Task: estimate the r2SCAN result for the (11-20) face of wurtzite MnTe (4.4 Å thick film) (remark: not the ground state).
Answer: electron affinity 3.82 eV